{"formula": "gaseous Ir(EtCp)⁻", "case": "anion of: (ethylcyclopentadienyl)iridium", "xc": "ωB97M-V//ωB97X-D3(BJ)", "ground state multiplicity M": 4}
{"formula": "splitting of chemisorbed SiHCl2 into adsorbed SiHCl and a chlorine adatom on Si-terminated Mo5Si3(110)", "xc": "rev-vdW-DF2", "remark": "this method missed its lab check", "energy barrier for the surface reaction from the adsorbed initial state [eV]": 0.85}
{"formula": "OOH adsorbed on the W(110) surface", "xc": "optB88-vdW//rev-vdW-DF2", "remark": "the same calculation in rev-vdW-DF2 missed its lab check; some starts fell apart, so it may be short-lived", "E_f (vs. H2O(g), H2(g)) [eV]": 2.19}
{"formula": "gaseous SbF2", "case": "name: antimony difluoride", "xc": "ωB97X-D3(BJ)", "q_Hirshfeld(Sb) [e]": 0.52, "Hirshfeld atomic charge of each F [e]": -0.26, "Hirshfeld atomic spin population of antimony": 0.89, "Hirshfeld ρs per F atom": 0.06}
{"formula": "wurtzite AlN", "sg": "P63mc", "case": "Bi substitutional on Al, charge state +2, free-carrier scattering neglected, defect concentration 1 × 10²⁰ cm⁻³", "xc": "PBEsol (partly with r2SCAN force constants) + T-matrix and Boltzmann transport", "remark": "the same calculation in r2SCAN missed its lab check on dopants that give free carriers; from a small supercell, whose images affect the defect strongly", "average phonon-defect scattering rate at 2 THz due to the mass difference only [ns⁻¹]": 14, "average phonon-defect scattering rate at 3 THz due to the mass difference only [ns⁻¹]": 390, "average phonon-defect scattering rate at 4 THz due to the mass difference only [ns⁻¹]": 320, "average phonon-defect scattering rate at 6 THz due to the mass difference only [ns⁻¹]": 67, "average phonon-defect scattering rate at 8 THz due to the mass difference only [ns⁻¹]": 65, "average phonon-defect scattering rate at 12 THz due to the mass difference only [ns⁻¹]": 74}
{"formula": "Pt(MeCp)Me3 adsorbed on amorphous Si3N4 with 4.3 NH2 and 4.3 NH per nm²", "case": "coverage 0.86 per nm², intact", "xc": "r2SCAN+rVV10", "remark": "one small patch, and a learned potential made the glass; the surface is metastable, as it has a lower form", "nearest nonbonded approach of adsorbate H to surface Si [Å]": 2.90, "largest-magnitude change in Pt-C bond length on adsorption (signed) [Å]": -0.020}
{"formula": "amorphous TiO2 with 4.1 OH per nm²", "case": "reaction Ru(tmm)(CO)3 → Ru(tmm)(CO)2* + CO (Ru(tmm)(CO)3 = tricarbonyl(trimethylenemethane)ruthenium) at a full inhibitor layer of 3-hexyne (bound by hexyne + H* → C6H11*; 2.7 per nm²), less one molecule per cell,, 1.46 nm² cell", "xc": "optB88-vdW//r2SCAN+rVV10", "remark": "not checked against measurements; an unconfirmed saddle; one patch of a glass that a learned potential made", "TS energy relative to separated reactants [eV]": 0.70, "activation barrier relative to the adsorbed state [eV]": 1.60, "ΔETS, inhibited minus uninhibited surface, each at its best site [eV]": -0.02}
{"formula": "B solute atom at the Σ9 (221) symmetric tilt grain boundary about the [1-10] axis in body-centred cubic Mo", "case": "Γ = 1/0.89 atoms/nm²", "xc": "DFT-r2SCAN", "remark": "not checked against measurements", "EFS^seg (interstitial site in bulk Mo, solute unmoved by the cleavage, negative = binding) [eV]": -2.21}
{"formula": "dissociation of adsorbed SiBrI2 into SiBrI* and I* on Si-terminated t-WSi2(112) (tetragonal)", "xc": "rev-vdW-DF2", "Si-I bond length in the transition state (breaking bond) [Å]": 2.74, "magnitude of the imaginary vibrational wavenumber at the saddle point, slab kept rigid [cm⁻¹]": 11, "net atomic Bader charges summed over the adsorbate in the transition state [e]": -0.36, "change in forward activation energy on including zero-point energy [eV]": 0.00}
{"formula": "the reaction Pt(CH2CHCH2)2* → Pt(CH2CHCH2)* + CH2CHCH2* on Si-terminated PtSi(011) (axes b < a < c)", "xc": "rev-vdW-DF2", "remark": "this method puts whole depositions too far uphill", "reaction energy E_rxn, non-interacting separate adsorbates [eV]": -0.12}
{"formula": "N2H4(ad) → 2 NH2(ad) on Ru(0001) (NH precoverage: 9.8 nm⁻²)", "case": "surface cell area 1.02 nm²", "xc": "RPBE//rev-vdW-DF2", "remark": "the barrier may be too high, as the path starts above the reactants' lowest state; the layer rearranges into a higher form than its reference, and a lower one may exist", "coverage-induced shift of the transition-state energy from its clean-surface value, both relative to the gas phase [eV]": 1.51}
{"formula": "bare amorphous InGaZnO4", "case": "C atom (bonded to 2 H and C, and to Zn of the surface) of intact adsorbed GaEt3, coverage 0.86 per nm²", "xc": "r2SCAN on r2SCAN+rVV10 geometries", "remark": "one small patch, and a learned potential made the glass; partly dissociated, with a bond stretched by over 18%; at best metastable, as a reacted form is lower", "C Bader charge (ground state) [e]": -0.36, "Bader charge on core-ionised C, counting the hole's positive charge [e]": -1.14, "increase in the adsorbate's Bader electron population with the core hole (an overestimate of the charge transfer)": 0.33}
{"formula": "gaseous SeMe(SiH3)", "case": "name: methyl(silyl)selenium", "xc": "B2GP-PLYP-D3(BJ)//ωB97X-D3(BJ)", "remark": "not checked against measurements", "IE_v [eV]": 8.73, "adiabatic IE [eV]": 8.48, "adiabatic electron affinity EA_ad (anion fragments into a weakly bound complex) [eV]": 0.03, "anion VDE (anion is a weakly bound complex of fragments) [eV]": 2.69}
{"formula": "a-InGaZnO (In:Ga:Zn = 4:2:3)", "case": "Ga atom (bonded to 4 O at 1.78 to 1.91 Å), pristine, quenched model 5", "xc": "LAK on r2SCAN geometries", "remark": "such values missed their lab check; a learned potential made the glass; the sign means little, as η is near 1", "⁷¹Ga quadrupolar coupling constant C_Q [MHz]": -23.2}
{"formula": "clean GaN(0001)-(2×2) with Ga adatoms", "case": "reaction C3H8(g) → CH(CH3)2* + H* (dissociative adsorption; CH(CH3)2 goes to the Ga rest atom and H to the Ga adatom) at an adatom and the nearest rest atom (bare Ga and bare Ga), 1.05 nm² surface cell", "xc": "r2SCAN+rVV10", "C-Ga bond length of the newly formed bond in the product [Å]": 2.05, "H-Ga bond length of the newly formed bond in the product [Å]": 1.81}
{"formula": "oxygen vacancy near the a-Al2O3/a-SiO2 interface", "case": "4.1 Å from interface 2 in a-Al2O3, coordinated by 3 Al", "xc": "DFT-HSE06", "remark": "one site in one model", "integrated spin density in charge state 0 [μ_B]": 0.00, "minimum Al–Al distance across the vacancy (q = 0) [Å]": 2.68}
{"formula": "thermal-mode ALD of Mo3Si, step 1 Mo(C6H6)2, step 2 SiH3Cl, on the Si-terminated Mo3Si(110) growth surface", "case": "doses: 10 Pa for 2 s then 100 Pa for 10 s, with 5 s purges", "xc": "a mean-field microkinetic model on RPBE//rev-vdW-DF2 (worse than guessing on published processes)", "remark": "this model missed its lab check; the model has no sink for the precursor's carbon, so any that stays limits growth; no growth of Mo3Si; that may be false, as this functional puts deposition too far uphill", "net Mo gain per ALD cycle at a substrate temperature of 400 °C [atoms/nm²]": 0.00, "net Si gain per ALD cycle at a substrate temperature of 400 °C [atoms/nm²]": 0.00}
{"formula": "gas-phase reaction Sb(NEt2)3 + H2O → Sb(NEt2)2(OH) + HNEt2", "xc": "transition-state theory on PBE0-D3(BJ)", "remark": "not checked against measurements; the barrier from the reactants' complex may be much higher", "log10 of the pseudo-first-order rate constant in s⁻¹ at 100 Pa of co-reactant and 200 °C": -0.1, "log10 of the pseudo-first-order rate constant in s⁻¹ at 100 Pa of co-reactant and 300 °C": 0.3, "log10 of the pseudo-first-order rate constant in s⁻¹ at 100 Pa of co-reactant and 400 °C": 0.6}
{"formula": "Si", "sg": "Fd-3m", "case": "ordered alloy with Ga on 1 of 16 Si sites, neutral Si15Ga cell of symmetry F-43m, in tension along [111], other stresses relaxed", "xc": "DFT-r2SCAN", "bond length d of the most stretched Si–Si pair at a tensile strain of 0% [Å]": 2.369, "bond length d of the most stretched Si–Si pair at a tensile strain of 1% [Å]": 2.380, "bond length d of the most stretched Si–Si pair at a tensile strain of 2.5% [Å]": 2.401, "bond length d of the most stretched Si–Si pair at a tensile strain of 5% [Å]": 2.440, "bond length d of the most stretched Si–Si pair at a tensile strain of 7.5% [Å]": 2.488, "bond length d of the most stretched Si–Si pair at a tensile strain of 10% [Å]": 2.545}
{"formula": "monoclinic HfO2", "sg": "P21/c", "case": "F on O's site next to a vacancy of O, on the O site with 3 Hf neighbours at a mean 2.08 Å and the O site with 3 Hf neighbours at a mean 2.08 Å, net spin 0 μB at charge +3 and 1 μB at charge +2", "xc": "DFT-r2SCAN", "remark": "the pair isn't bound at some charges; such values missed their lab check", "Franck–Condon relaxation energy in charge state +3 after a vertical transition from charge state +2 [eV]": 1.24, "Huang–Rhys factor for lattice relaxation after the charge-state change +2 → +3, evaluated in charge state +3": 42, "effective phonon energy ħΩ in charge state +3, along the +3/+2 configuration coordinate [meV]": 25, "Franck–Condon relaxation energy in charge state +2 after a vertical transition from charge state +3 [eV]": 1.22, "Huang–Rhys factor for lattice relaxation after the charge-state change +3 → +2, evaluated in charge state +2": 40, "effective phonon energy ħΩ in charge state +2, along the +3/+2 configuration coordinate [meV]": 25}
{"formula": "4H-SiC", "sg": "P63mc", "case": "B on C's site next to interstitial C, 4H polytype, charge 0, spin 1/2, on the quasi-cubic site of C, about Cs symmetry, nucleus: C with 1 B at 1.39 Å and 2 Si at 1.77 Å, with the most spin", "xc": "r2SCAN on HSE06 geometries", "remark": "this charge is never the stable one; in a test radical the isotropic part was over 25% off the all-electron value", "isotropic ¹³C hyperfine coupling constant [MHz]": 93.1, "b(¹³C) (where A∥ = a + 2b) [MHz]": 46.2}
{"formula": "amorphous SiO2 surface with an OH density of 4.1 nm⁻²", "case": "etch step (*O)3Si(OH) + HF(g) + HF(g) → (*O)2SiF(OH) + *OH + HF(g) (HF breaking the Si-O back bond, with a second HF as the proton's relay), site with one Si atom initially bonded to four O atoms (1.59, 1.61, 1.64, 1.65 Å), 1.45 nm² surface cell", "xc": "r2SCAN+rVV10", "remark": "one patch of a glass that a learned potential made; one site of one small amorphous model; the surface is metastable, as it has a lower form", "length of the newly formed Si-F bond in the product [Å]": 1.59, "length of the newly formed O-H bond in the product [Å]": 0.96}
{"formula": "perovskite-type SrTiO3", "case": "(111) layer biaxially strained by -2%, P-1 space group", "xc": "HSE06 on r2SCAN+rVV10 geometries", "remark": "not checked against measurements", "theoretical electronic band gap [eV]": 3.48}
{"formula": "a-InGaO (In:Ga = 1:5)", "case": "Ga atom (bonded to 4 O; to 5 O without the defect; 2.16 Å from the defect) at an O vacancy (charge +2; the missing O was bonded to 3 Ga; nearest metals Ga at 2.0 Å, Ga at 2.2 Å, Ga at 2.3 Å, Ga at 3.2 Å and Ga at 3.9 Å)", "xc": "DFT-r2SCAN", "remark": "such values missed their lab check; a learned potential made the glass", "⁷¹Ga quadrupolar coupling constant C_Q [MHz]": -8.2, "electric field gradient asymmetry parameter": 0.80}
{"formula": "Ge2Li7", "sg": "Cmmm", "case": "crystal structure from r2SCAN, cell edges c, a, b in order of increasing length", "xc": "LAK", "areal ballistic conductance for transport normal to the (001) plane [×10¹⁵ S/m²]": 0.221, "areal ballistic conductance for transport normal to the (100) plane [×10¹⁵ S/m²]": 0.130, "areal ballistic conductance for transport normal to the (010) plane [×10¹⁵ S/m²]": 0.0650, "areal ballistic conductance for transport normal to the (110) plane [×10¹⁵ S/m²]": 0.113, "areal ballistic conductance for transport normal to the (101) plane [×10¹⁵ S/m²]": 0.210, "areal ballistic conductance for transport normal to the (011) plane [×10¹⁵ S/m²]": 0.214}
{"formula": "aqueous C10H9N2⁺ ion", "case": "singlet, protonated at ring N; ligand, in any protonation state: 2,2′-bipyridine", "xc": "ωB97M-V/SMD//B3LYP-D4 with no outer waters", "IAO partial charge of the most negatively charged donor atom [e]": -0.39, "charge of the most positive hydrogen atom in the intrinsic atomic orbital basis [e]": 0.375}
{"formula": "gaseous Mo(CO)5(N2)", "case": "name: pentacarbonyl(dinitrogen)molybdenum", "xc": "ωB97M-V//ωB97X-D3(BJ)", "C 2p component of the MO hosting the attached electron after dissociation of the anion [%]": 46, "Mo 4d component of the MO hosting the attached electron after dissociation of the anion [%]": 21, "O 2p component of the MO hosting the attached electron after dissociation of the anion [%]": 18, "Mo 5s component of the MO hosting the attached electron after dissociation of the anion [%]": 5, "excess-electron orbital weight outside the occupied shells of the isolated atoms (dissociated anion) [%]": 6, "RMS orbital radius r_rms of the additional electron in the fragmented negative ion [Å]": 2.2}
{"formula": "atomic F adsorbed on bare Re(0001)", "case": "coverage 0.95 per nm²", "xc": "r2SCAN+rVV10", "Bader net charge on the adsorbed molecule or its fragments [e]": -0.70, "work function change upon adsorption [eV]": -0.01, "absolute Hirshfeld spin moment of the adsorbate [μ_B]": 0.00}
{"formula": "Laves phase Bi2Cs", "case": "r²SCAN geometry", "xc": "DFT-HSE06", "remark": "without dispersion, so weakly bound layers or chains may lie too far apart", "mean Fermi velocity vF [×10⁵ m/s]": 12.0}
{"formula": "uncovered, distorted (100) face of TaN in its cubic phase", "case": "surface Ta atom (bonded to 5 N, and to Cl of the adsorbate; 0.6 Å below the adsorbate-free surface's top heavy atom; one of 2 alike) beside reacted SiH2Cl2 (split into ClH2Si (on Ta) and Cl (on Ta)), surface concentration Γ = 0.65 nm⁻²", "xc": "RPBE ΔSCF on r2SCAN+rVV10 geometries", "remark": "its lab check passed, but had no case like this; the thin slab distorts; the surface is metastable, as it has a lower form; the slab is probably too thin, so it may be 0.4 eV off; its calibration, in a metal, may not carry over; other products may be lower", "Ta 4f7/2 core-electron binding energy (CEBE) from EF on a scale anchored to one measured line [eV]": 23.81}
{"formula": "a-InZnO (In:Zn = 1:2)", "case": "O atom (bonded to 2 In and 2 Zn; 3.63 Å from the defect) at an O vacancy holding two H (charge +2; as one H on metal and a hydroxyl; the missing O was bonded to 2 In and 2 Zn; nearest metals Zn at 1.9 Å, In at 2.0 Å, In at 2.3 Å, Zn at 3.0 Å and Zn at 3.5 Å)", "xc": "DFT-r2SCAN", "remark": "such values missed their lab check; a learned potential made the glass", "¹⁷O C_Q [MHz]": 2.50, "electric field gradient asymmetry parameter": 0.86}
{"formula": "perovskite (SrTiO3)_4 containing 3 substitutional Ba at Sr positions", "case": "lowest arrangement found, (001) film at 0% biaxial strain, space group Pm, pseudocubic axes a ≤ b", "xc": "r2SCAN+rVV10", "remark": "this method missed its lab check; for one orientation of the dopants; the cell is polar, so this may be a frozen ferroelectric's response; r2SCAN+rVV10 missed a lab check of how strain shifts anatase's soft mode; omits the quantum motion that keeps real SrTiO3 non-polar", "polar soft-mode frequency ωSM along a [cm⁻¹]": 167, "polar soft-mode frequency ωSM along b [cm⁻¹]": 167, "soft-mode frequency ωs in the c direction [cm⁻¹]": 169, "soft-mode fraction of the ionic dielectric constant along a": 0.25, "soft-mode fraction of the ionic dielectric tensor component ε_ion,bb": 0.25, "c-axis soft-mode contribution normalized to the c-axis ionic dielectric constant": 0.35}